Computed values

Q: What does r2SCAN give for ZrNiRhIn (F-43m, no. 216)?
A: The mean Bader basin volume (Zr) is 13.3 Å³, the mean Bader basin volume (Ni) is 15.0 Å³, the mean Bader basin volume (Rh) is 20.1 Å³ and the mean Bader basin volume (In) is 16.9 Å³.

Q: What does r2SCAN give for Ba2Au3Ga4Sn (P-4m2)?
A: The mean Bader basin volume (Ba) is 25.8 Å³, the mean Bader basin volume (Au) is 27.7 Å³, the mean Bader basin volume (Ga) is 18.4 Å³ and the mean Bader basin volume (Sn) is 26.2 Å³.

Q: What does r2SCAN give for Y4Al3Sn (Pmm2, no. 25)?
A: The mean Bader basin volume (Y) is 18.8 Å³, the mean Bader basin volume (Al) is 31.0 Å³ and the mean Bader basin volume (Sn) is 39.6 Å³.

Task: estimate the r2SCAN result for Cu8As2P (Immm, no. 71).
Answer: mean Bader basin volume (Cu) 11.6 Å³, mean Bader basin volume (As) 18.7 Å³ and mean Bader basin volume (P) 15.3 Å³

Q: What does r2SCAN+rVV10 give for C16H32N4O8S2 (P-1, no. 2)?
A: The mean Bader basin volume (C) is 9.6 Å³, the mean Bader basin volume (H) is 4.7 Å³, the mean Bader basin volume (O) is 17.7 Å³, the mean Bader basin volume (N) is 14.3 Å³ and the mean Bader basin volume (S) is 5.1 Å³.

Task: estimate the r2SCAN result for Rb3CdPb4 (Pmmn).
Answer: mean Bader basin volume (Rb) 34.5 Å³, mean Bader basin volume (Cd) 33.6 Å³ and mean Bader basin volume (Pb) 50.9 Å³

Q: What does r2SCAN+U give for MgTiSn(PO4)3 (R3c)?
A: The mean Bader basin volume (Mg) is 5.4 Å³, the mean Bader basin volume (Ti) is 8.1 Å³, the mean Bader basin volume (Sn) is 9.6 Å³, the mean Bader basin volume (P) is 2.8 Å³ and the mean Bader basin volume (O) is 15.9 Å³.

Task: estimate the r2SCAN+rVV10 result for AgSnTeSe4 (Imma, no. 74).
Answer: mean Bader basin volume (Ag) 23.2 Å³, mean Bader basin volume (Sn) 19.0 Å³, mean Bader basin volume (Te) 23.7 Å³ and mean Bader basin volume (Se) 30.5 Å³

Q: What does r2SCAN+rVV10 give for Bi4MgTe7 (P-3m1, no. 164)?
A: The mean Bader basin volume (Bi) is 27.0 Å³, the mean Bader basin volume (Mg) is 7.1 Å³ and the mean Bader basin volume (Te) is 41.1 Å³.

Task: estimate the r2SCAN result for chalcopyrite silver gallium selenide.
Answer: mean Bader basin volume (Ag) 23.5 Å³, mean Bader basin volume (Ga) 14.8 Å³ and mean Bader basin volume (Se) 30.6 Å³

Q: What does r2SCAN+rVV10 give for C32H28Cl2CuN4 (P-1, no. 2)?
A: The mean Bader basin volume (N) is 11.4 Å³, the mean Bader basin volume (H) is 6.3 Å³, the mean Bader basin volume (Cu) is 11.9 Å³, the mean Bader basin volume (C) is 10.6 Å³ and the mean Bader basin volume (Cl) is 33.4 Å³.

Q: What does r2SCAN give for VWCr14 (Cmmm, no. 65)?
A: The mean Bader basin volume (V) is 11.2 Å³, the mean Bader basin volume (W) is 18.8 Å³ and the mean Bader basin volume (Cr) is 12.8 Å³.

Task: estimate the r2SCAN+rVV10 result for C10H8AgClN2 (C2/c).
Answer: mean Bader basin volume (Ag) 21.0 Å³, mean Bader basin volume (C) 10.1 Å³, mean Bader basin volume (N) 12.6 Å³, mean Bader basin volume (H) 5.8 Å³ and mean Bader basin volume (Cl) 29.1 Å³

Task: estimate the r2SCAN result for Sr4Nb2O9 (C2/c, no. 15).
Answer: mean Bader basin volume (Sr) 16.6 Å³, mean Bader basin volume (Nb) 9.1 Å³ and mean Bader basin volume (O) 14.5 Å³

Task: estimate the r2SCAN+U result for NiFe2(PO4)3 (R-3c).
Answer: mean Bader basin volume (Ni) 10.2 Å³, mean Bader basin volume (Fe) 7.3 Å³, mean Bader basin volume (P) 2.8 Å³ and mean Bader basin volume (O) 14.9 Å³

Q: What does r2SCAN+rVV10 give for GaBi (Fm-3m)?
A: The mean Bader basin volume (Ga) is 20.3 Å³ and the mean Bader basin volume (Bi) is 31.0 Å³.

Q: What does r2SCAN+rVV10 give for Cs2Li2VTe4 (C222, no. 21)?
A: The mean Bader basin volume (Cs) is 39.9 Å³, the mean Bader basin volume (Li) is 4.0 Å³, the mean Bader basin volume (V) is 13.2 Å³ and the mean Bader basin volume (Te) is 54.3 Å³.

Q: What does r2SCAN give for LaAg3Ga (Cm, no. 8)?
A: The mean Bader basin volume (La) is 23.0 Å³, the mean Bader basin volume (Ag) is 21.9 Å³ and the mean Bader basin volume (Ga) is 19.1 Å³.

Task: estimate the r2SCAN result for Ir7Zn (Fm-3m, no. 225).
Answer: mean Bader basin volume (Ir) 14.8 Å³ and mean Bader basin volume (Zn) 9.1 Å³

Q: What does r2SCAN give for MoSb2 (Cmc2_1, no. 36)?
A: The mean Bader basin volume (Mo) is 17.5 Å³ and the mean Bader basin volume (Sb) is 24.0 Å³.

Q: What does r2SCAN give for RaNiH6 (R-3m)?
A: The mean Bader basin volume (Ra) is 30.2 Å³, the mean Bader basin volume (Ni) is 11.9 Å³ and the mean Bader basin volume (H) is 8.8 Å³.

Q: What does r2SCAN give for TaFe4Ni15 (P4/mmm, no. 123)?
A: The mean Bader basin volume (Ta) is 12.1 Å³, the mean Bader basin volume (Fe) is 10.2 Å³ and the mean Bader basin volume (Ni) is 11.3 Å³.

Q: What does r2SCAN+rVV10 give for RuSn6Bi2 (P-62m, no. 189)?
A: The mean Bader basin volume (Ru) is 19.8 Å³, the mean Bader basin volume (Sn) is 25.9 Å³ and the mean Bader basin volume (Bi) is 30.9 Å³.

Q: What does r2SCAN give for LaNiAl6 (P4/mmm)?
A: The mean Bader basin volume (La) is 23.1 Å³, the mean Bader basin volume (Ni) is 28.3 Å³ and the mean Bader basin volume (Al) is 15.7 Å³.